DFT results

rev-vdW-DF2 run on atomic oxygen adsorbed on the Ir(111) surface at a cyclopentadienyl precoverage of 1.2 nm⁻², supercell area of 1.61 nm² finished: shortest interfacial O–Ir bond, adsorbate O to surface Ir = 2.05 Å